According to r2SCAN+D4+SOC, Ag$_{2}$InZn in I4/mmm, No. 139 has a near-Fermi-level density of states (DOS, window half-width ≈ 0.4 eV) of 0.275 states/eV per atom.
According to GFN1-xTB (tight binding), a neutral interstitial H atom (H$_\text{i}$) in CGe$_{7}$Si$_{4}$ in Cm, No. 8 (36-atom supercell) has a near-Fermi-level density of states (DOS, window half-width ≈ 0.4 eV) of 0.208 states/eV per atom.
According to HSE12, substitutional Ta on the Ir site (TaIr) in Al$_{3}$Ir in P6$_{3}$/mmc, No. 194 (with 25% tantalum) has a near-Fermi-level density of states (DOS, window half-width ≈ 0.4 eV) of 0.196 states/eV per atom.
At the r2SCAN+rVV10 level, substitutional Ag on the Rh site (AgRh) in LaRhSn$_{2}$ in R$\bar{3}$m, No. 166 (substitution level 1/8) shows a near-Fermi-level density of states (DOS, window half-width ≈ 0.4 eV) of 0.458 states/eV per atom.
At the GGA-PBEsol level, substitutional Ni on the Ir site (NiIr) (next to 12 Ir) in CoIr$_{3}$ in P$\bar{6}$m2, No. 187 (substitution level 1/27) shows a near-Fermi-level density of states (DOS, window half-width ≈ 0.4 eV) of 1.172 states/eV per atom, an electron spin polarization in an energy window around E$_{F}$ of 1.24 %, a total spin moment per cell of 17.18 μB and a largest atomic spin magnetic moment of 1.674 μB.
According to GGA-PBEsol, a neutral O interstitial in CaAg2Si2 in I4/mmm (25-atom cell) has a near-Fermi-level density of states (DOS, window half-width ≈ 0.4 eV) of 0.305 states/eV per atom.
At the HSE level, Cu$_{2}$Ge$_{4}$NbV in P4mm, No. 99 shows a near-Fermi-level density of states (DOS, window half-width ≈ 0.4 eV) of 0.181 states/eV per atom.
According to MS-B86bl, a neutral C monovacancy (VC) in BiCGeSc$_{4}$ in P2$_{1}$/m, No. 11 (28-atom supercell) has a near-Fermi-level density of states (DOS, window half-width ≈ 0.4 eV) of 0.716 states/eV per atom.
According to LAK, TaNbMoP3 in P3m1 has a near-Fermi-level density of states (DOS, window half-width ≈ 0.4 eV) of 0.340 states/eV per atom.
At the HSE level, a neutral Ni monovacancy (VNi) in Al$_{3}$NiRh$_{2}$ in P4/mmm, No. 123 (24-atom supercell) shows a near-Fermi-level density of states (DOS, window half-width ≈ 0.4 eV) of 0.222 states/eV per atom.
According to HSE, a neutral Mg vacancy (next to 3 In, 1 Ir, 4 Mg and 3 Pd) in Mg4IrPdIn2 in P-6m2 (32-atom cell) has a near-Fermi-level density of states (DOS, window half-width ≈ 0.4 eV) of 0.374 states/eV per atom.
According to HSE12, AgSnZnZr in Pmmm, No. 47 has a near-Fermi-level density of states (DOS, window half-width ≈ 0.4 eV) of 0.268 states/eV per atom.
According to GGA-PBEsol, a neutral Ca vacancy in CaScCu2Ga2 in P-3m1 (36-atom cell) has a near-Fermi-level density of states (DOS, window half-width ≈ 0.4 eV) of 0.555 states/eV per atom.
According to r2SCAN+SOC, IrSiTi in P31m, No. 157 (remark: doubtful: the average over energy may be far from the value at the Fermi level itself, and can even change the other way) has a near-Fermi-level density of states (DOS, window half-width ≈ 0.4 eV) of 0.580 states/eV per atom.
At the r²SCAN level, Cu substituting for Ag in Ca4AuAg2 in R-3m (1 in 8) shows a near-Fermi-level density of states (DOS, window half-width ≈ 0.4 eV) of 0.655 states/eV per atom.
According to HSE12s, a neutral Ga monovacancy (VGa) in Ga$_{6}$LaY$_{2}$ in P$\bar{3}$1m, No. 162 (27-atom supercell) has a near-Fermi-level density of states (DOS, window half-width ≈ 0.4 eV) of 0.443 states/eV per atom.
At the r²SCAN level, substitutional Zr on the Hf site (ZrHf) in Fe$_{5}$Hf in F$\bar{4}$3m, No. 216 (substitution level 1/4) shows a near-Fermi-level density of states (DOS, window half-width ≈ 0.4 eV) of 0.424 states/eV per atom, an electron spin polarization in an energy window around E$_{F}$ of -23.06 %, a total spin moment per cell of 46.08 μB and a largest atomic spin magnetic moment of 3.003 μB.
At the optB86b-vdW level, substitutional Ta on the Nb site (TaNb) in BNb$_{2}$Ru$_{6}$ in Fm$\bar{3}$m, No. 225 (substitution level 1/8) shows a near-Fermi-level density of states (DOS, window half-width ≈ 0.4 eV) of 0.737 states/eV per atom.
At the v2-sregTM level, a neutral W monovacancy (VW) (site 2 of 2) in C$_{5}$Ta$_{2}$W$_{3}$ in P$\bar{6}$m2, No. 187 (40-atom supercell) shows a near-Fermi-level density of states (DOS, window half-width ≈ 0.4 eV) of 0.436 states/eV per atom.
At the HSEsol level, a neutral O monovacancy (VO) (next to 1 Al and 3 Ga) in AlCuGa$_{4}$O$_{8}$ in F$\bar{4}$3m, No. 216 (28-atom supercell) shows a near-Fermi-level density of states (DOS, window half-width ≈ 0.4 eV) of 0.002 states/eV per atom.
At the r2SCAN+SOC level, substitutional Sr on the Ba site (SrBa) in AuBa$_{6}$Pt$_{2}$ in P$\bar{3}$1m, No. 162 (substitution level 1/18) shows a near-Fermi-level density of states (DOS, window half-width ≈ 0.4 eV) of 0.667 states/eV per atom.
At the MS-B86bl level, a neutral Nb antisite on the Ru site (NbRu) in InNb$_{6}$Ru in Pm$\bar{3}$, No. 200 (32-atom supercell) shows a near-Fermi-level density of states (DOS, window half-width ≈ 0.4 eV) of 0.741 states/eV per atom.
At the GGA-PBEsol level, substitutional Ag on the Au site (AgAu) in Al$_{3}$AuSc$_{2}$ in R$\bar{3}$m, No. 166 (substitution level 1/8) shows a near-Fermi-level density of states (DOS, window half-width ≈ 0.4 eV) of 0.715 states/eV per atom.
At the r²SCAN level, substitutional Fe on the Ni site (FeNi) in CaNi$_{2}$Zn$_{3}$ in P6/mmm, No. 191 (substitution level 1/12) (remark: doubtful) shows a near-Fermi-level density of states (DOS, window half-width ≈ 0.4 eV) of 0.440 states/eV per atom.
At the BEEF-vdW level, substitutional Nb on the Zr site (NbZr) in N$_{2}$Sc$_{3}$Sn$_{2}$Zr in P3m1, No. 156 (substitution level 1/4) shows a near-Fermi-level density of states (DOS, window half-width ≈ 0.4 eV) of 0.396 states/eV per atom.
At the HSE level, Mg substituting for Pt in VPt3 in Pm-3m (4.17% Mg) shows a near-Fermi-level density of states (DOS, window half-width ≈ 0.4 eV) of 0.395 states/eV per atom, an electron spin polarization in an energy window around E$_{F}$ of 28.68 % and a largest atomic spin magnetic moment of 1.878 μB.
According to HSE03, a neutral interstitial F atom (F$_\text{i}$) in Te$_{8}$TiZr$_{3}$ in C2/m, No. 12 (24-atom supercell) has a near-Fermi-level density of states (DOS, window half-width ≈ 0.4 eV) of 0.218 states/eV per atom.
At the LDA level, Fe$_{2}$Si$_{2}$U in I4/mmm, No. 139 shows a near-Fermi-level density of states (DOS, window half-width ≈ 0.4 eV) of 1.260 states/eV per atom and a largest atomic spin magnetic moment of 0.000 μB.
At the LDA level, La$_{2}$S$_{2}$ScTe$_{2}$ in I4/mmm, No. 139 shows a near-Fermi-level density of states (DOS, window half-width ≈ 0.4 eV) of 0.495 states/eV per atom.
According to r2SCAN+SOC, AlIrO$_{4}$ in I4$_{1}$md, No. 109 has a near-Fermi-level density of states (DOS, window half-width ≈ 0.4 eV) of 0.289 states/eV per atom.
According to r²SCAN, a neutral native Pd interstitial (Pd$_\text{i}$) in In$_{4}$Pd$_{3}$Pt in R3, No. 146 (32-atom supercell) has a near-Fermi-level density of states (DOS, window half-width ≈ 0.4 eV) of 0.282 states/eV per atom.
At the HSE level, a neutral Ni antisite on the Ti site (NiTi) in MoNi$_{9}$Ti$_{2}$ in P4/mmm, No. 123 (48-atom supercell) shows a near-Fermi-level density of states (DOS, window half-width ≈ 0.4 eV) of 0.601 states/eV per atom.